Simulation summary

the gas-phase reaction TaCl4(NEt2) → TaCl4 + NEt2 was studied in a collision-limit estimate on ωB97M-V//PBE0-D3(BJ) (remark: not checked against measurements), where its log10 of the upper limit to the high-pressure-limit rate constant (s⁻¹) at 200 °C equals -13.0, its log10 of the upper limit to the high-pressure-limit rate constant (s⁻¹) at 300 °C equals -7.2 and its log10 of the upper limit to the high-pressure-limit rate constant (s⁻¹) at 400 °C equals -3.2.
Within a collision-limit estimate on r2SCAN-D4//PBE0-D3(BJ), the gas-phase reaction Ga(iBu)3 → Ga(iBu)2 + iBu (remark: not checked against measurements) is found to have a log10 of the upper limit to the high-pressure-limit rate constant (s⁻¹) at 200 °C of -9.0, a log10 of the upper limit to the high-pressure-limit rate constant (s⁻¹) at 300 °C of -3.6 and a log10 of the upper limit to the high-pressure-limit rate constant (s⁻¹) at 400 °C of 0.2.
the gas-phase reaction Ti(NMe2)3(OH) → Ti(NMe2)2(OH) + NMe2 was studied in a collision-limit estimate on PBE0-D3(BJ) (remark: not checked against measurements), where its log10 of the upper limit to the high-pressure-limit rate constant (s⁻¹) at 200 °C equals -13.8, its log10 of the upper limit to the high-pressure-limit rate constant (s⁻¹) at 300 °C equals -7.9 and its log10 of the upper limit to the high-pressure-limit rate constant (s⁻¹) at 400 °C equals -3.8.
Within a collision-limit estimate on r2SCAN-D4//PBE0-D3(BJ), the gas-phase reaction NiCl2(PH3) → NiCl2 + PH3 (remark: not checked against measurements; a ground state's spin is unsure) is found to have a log10 of the upper limit to the high-pressure-limit rate constant (s⁻¹) at 200 °C of 6.1, a log10 of the upper limit to the high-pressure-limit rate constant (s⁻¹) at 300 °C of 7.8 and a log10 of the upper limit to the high-pressure-limit rate constant (s⁻¹) at 400 °C of 8.9.
Within a collision-limit estimate on r2SCAN-D4//PBE0-D3(BJ), the gas-phase reaction ZrCl4(SMe2) → ZrCl4 + Me2S (remark: not checked against measurements) is found to have a log10 of the upper limit to the high-pressure-limit rate constant (s⁻¹) at 200 °C of 9.9, a log10 of the upper limit to the high-pressure-limit rate constant (s⁻¹) at 300 °C of 11.2 and a log10 of the upper limit to the high-pressure-limit rate constant (s⁻¹) at 400 °C of 12.2.
Within a collision-limit estimate on r2SCAN-D4//PBE0-D3(BJ), the gas-phase reaction SbCl2 → SbCl + Cl (remark: not checked against measurements) is found to have a log10 of the upper limit to the high-pressure-limit rate constant (s⁻¹) at 200 °C of -20.0, a log10 of the upper limit to the high-pressure-limit rate constant (s⁻¹) at 300 °C of -13.8 and a log10 of the upper limit to the high-pressure-limit rate constant (s⁻¹) at 400 °C of -9.4.
Within a collision-limit estimate on ωB97M-V//PBE0-D3(BJ), the gas-phase reaction [Sc(SH)3]2 → 2 Sc(SH)3 (remark: not checked against measurements) is found to have a log10 of the upper limit to the high-pressure-limit rate constant (s⁻¹) at 200 °C of -3.9, a log10 of the upper limit to the high-pressure-limit rate constant (s⁻¹) at 300 °C of 0.3 and a log10 of the upper limit to the high-pressure-limit rate constant (s⁻¹) at 400 °C of 3.3.
Within a collision-limit estimate on CCSD(T)//PBE0-D3(BJ), the gas-phase reaction Rh(Me-amd)(cod) → Rh(cod) + Me-amd (Me-amd: N,N'-dimethylacetamidinato, cod: 1,5-cyclooctadiene) (remark: not checked against measurements; the program warned about an electronic state) is found to have a log10 of the upper limit to the high-pressure-limit rate constant (s⁻¹) at 200 °C of -25.2, a log10 of the upper limit to the high-pressure-limit rate constant (s⁻¹) at 300 °C of -17.2 and a log10 of the upper limit to the high-pressure-limit rate constant (s⁻¹) at 400 °C of -11.5.
the gas-phase reaction TiF4(PMe3) → TiF4 + PMe3 was studied in a collision-limit estimate on PBE0-D3(BJ) (remark: not checked against measurements), where its log10 of the upper limit to the high-pressure-limit rate constant (s⁻¹) at 200 °C equals 10.1, its log10 of the upper limit to the high-pressure-limit rate constant (s⁻¹) at 300 °C equals 11.5 and its log10 of the upper limit to the high-pressure-limit rate constant (s⁻¹) at 400 °C equals 12.4.
the gas-phase reaction SiF3(OMe) → SiF2(OMe) + F was studied in a collision-limit estimate on ωB97M(2)//PBE0-D3(BJ) (remark: not checked against measurements), where its log10 of the upper limit to the high-pressure-limit rate constant (s⁻¹) at 200 °C equals -56.9, its log10 of the upper limit to the high-pressure-limit rate constant (s⁻¹) at 300 °C equals -43.8 and its log10 of the upper limit to the high-pressure-limit rate constant (s⁻¹) at 400 °C equals -34.7.
Within a collision-limit estimate on ωB97M-V//PBE0-D3(BJ), the gas-phase reaction SiF4(py) → SiF4 + pyridine (py: pyridine) (remark: not checked against measurements; at the collision or kT/h limit) is found to have a log10 of the upper limit to the high-pressure-limit rate constant (s⁻¹) at 200 °C of 13.0.
Within a collision-limit estimate on CCSD(T)//PBE0-D3(BJ), the gas-phase reaction Ge(NMe2)2(OH)2 → Ge(NMe2)(OH)2 + NMe2 (remark: not checked against measurements) is found to have a log10 of the upper limit to the high-pressure-limit rate constant (s⁻¹) at 200 °C of -15.1, a log10 of the upper limit to the high-pressure-limit rate constant (s⁻¹) at 300 °C of -9.0 and a log10 of the upper limit to the high-pressure-limit rate constant (s⁻¹) at 400 °C of -4.6.
the gas-phase reaction [Ga(SH)3]2 → 2 Ga(SH)3 was studied in a collision-limit estimate on ωB97M-V//PBE0-D3(BJ) (remark: not checked against measurements), where its log10 of the upper limit to the high-pressure-limit rate constant (s⁻¹) at 200 °C equals 8.8, its log10 of the upper limit to the high-pressure-limit rate constant (s⁻¹) at 300 °C equals 10.5 and its log10 of the upper limit to the high-pressure-limit rate constant (s⁻¹) at 400 °C equals 11.8.
Within a collision-limit estimate on PBE0-D3(BJ), the gas-phase reaction HfCl4(PMe3) → HfCl4 + PMe3 (remark: not checked against measurements) is found to have a log10 of the upper limit to the high-pressure-limit rate constant (s⁻¹) at 200 °C of 6.4, a log10 of the upper limit to the high-pressure-limit rate constant (s⁻¹) at 300 °C of 8.5 and a log10 of the upper limit to the high-pressure-limit rate constant (s⁻¹) at 400 °C of 9.9.
Within a collision-limit estimate on ωB97M(2)//PBE0-D3(BJ), the gas-phase reaction Bi(OtBu)3 → Bi(OtBu)2 + OtBu (remark: not checked against measurements) is found to have a log10 of the upper limit to the high-pressure-limit rate constant (s⁻¹) at 200 °C of -10.8, a log10 of the upper limit to the high-pressure-limit rate constant (s⁻¹) at 300 °C of -5.3 and a log10 of the upper limit to the high-pressure-limit rate constant (s⁻¹) at 400 °C of -1.5.
Within a collision-limit estimate on PBE0-D3(BJ), the gas-phase reaction W(vtms)(CO)5 → W(vtms)(CO)4 + CO (vtms: vinyltrimethylsilane) (remark: not checked against measurements) is found to have a log10 of the upper limit to the high-pressure-limit rate constant (s⁻¹) at 200 °C of 2.1, a log10 of the upper limit to the high-pressure-limit rate constant (s⁻¹) at 300 °C of 4.8 and a log10 of the upper limit to the high-pressure-limit rate constant (s⁻¹) at 400 °C of 6.7.
Within a collision-limit estimate on ωB97M-V//PBE0-D3(BJ), the gas-phase reaction [Mg(NHMe)2]2 → 2 Mg(NHMe)2 (remark: not checked against measurements) is found to have a log10 of the upper limit to the high-pressure-limit rate constant (s⁻¹) at 200 °C of -8.0, a log10 of the upper limit to the high-pressure-limit rate constant (s⁻¹) at 300 °C of -3.2 and a log10 of the upper limit to the high-pressure-limit rate constant (s⁻¹) at 400 °C of 0.2.
the gas-phase reaction GeEt4 → GeEt3 + Et was studied in a collision-limit estimate on CCSD(T)//PBE0-D3(BJ) (remark: not checked against measurements), where its log10 of the upper limit to the high-pressure-limit rate constant (s⁻¹) at 200 °C equals -15.1, its log10 of the upper limit to the high-pressure-limit rate constant (s⁻¹) at 300 °C equals -8.8 and its log10 of the upper limit to the high-pressure-limit rate constant (s⁻¹) at 400 °C equals -4.4.
the gas-phase reaction NbF4(OMe) → NbF4 + OMe was studied in a collision-limit estimate on ωB97M-V//PBE0-D3(BJ) (remark: not checked against measurements), where its log10 of the upper limit to the high-pressure-limit rate constant (s⁻¹) at 200 °C equals -21.1, its log10 of the upper limit to the high-pressure-limit rate constant (s⁻¹) at 300 °C equals -14.1 and its log10 of the upper limit to the high-pressure-limit rate constant (s⁻¹) at 400 °C equals -9.1.
the gas-phase reaction SiH2 → SiH + H was studied in a collision-limit estimate on r2SCAN-D4//PBE0-D3(BJ) (remark: not checked against measurements), where its log10 of the upper limit to the high-pressure-limit rate constant (s⁻¹) at 200 °C equals -18.1, its log10 of the upper limit to the high-pressure-limit rate constant (s⁻¹) at 300 °C equals -12.1 and its log10 of the upper limit to the high-pressure-limit rate constant (s⁻¹) at 400 °C equals -7.9.
the gas-phase reaction Sc(iPr)3 → Sc(iPr)2 + iPr was studied in a collision-limit estimate on CCSD(T)//PBE0-D3(BJ) (remark: not checked against measurements), where its log10 of the upper limit to the high-pressure-limit rate constant (s⁻¹) at 200 °C equals -11.0, its log10 of the upper limit to the high-pressure-limit rate constant (s⁻¹) at 300 °C equals -5.6 and its log10 of the upper limit to the high-pressure-limit rate constant (s⁻¹) at 400 °C equals -1.8.
the gas-phase reaction Si(SiCl3)(NMe2)3 → Si(NMe2)3 + SiCl3 was studied in a collision-limit estimate on ωB97M(2)//PBE0-D3(BJ) (remark: not checked against measurements), where its log10 of the upper limit to the high-pressure-limit rate constant (s⁻¹) at 200 °C equals -19.1, its log10 of the upper limit to the high-pressure-limit rate constant (s⁻¹) at 300 °C equals -12.2 and its log10 of the upper limit to the high-pressure-limit rate constant (s⁻¹) at 400 °C equals -7.4.
the gas-phase reaction AlMe2(nBu) → AlMe2 + nBu was studied in a collision-limit estimate on ωB97M-V//PBE0-D3(BJ) (remark: not checked against measurements), where its log10 of the upper limit to the high-pressure-limit rate constant (s⁻¹) at 200 °C equals -17.5, its log10 of the upper limit to the high-pressure-limit rate constant (s⁻¹) at 300 °C equals -10.9 and its log10 of the upper limit to the high-pressure-limit rate constant (s⁻¹) at 400 °C equals -6.3.
Within a collision-limit estimate on ωB97M-V//PBE0-D3(BJ), the gas-phase reaction GeF4(NH3) → GeF4 + NH3 (remark: not checked against measurements) is found to have a log10 of the upper limit to the high-pressure-limit rate constant (s⁻¹) at 200 °C of 9.3, a log10 of the upper limit to the high-pressure-limit rate constant (s⁻¹) at 300 °C of 10.6 and a log10 of the upper limit to the high-pressure-limit rate constant (s⁻¹) at 400 °C of 11.6.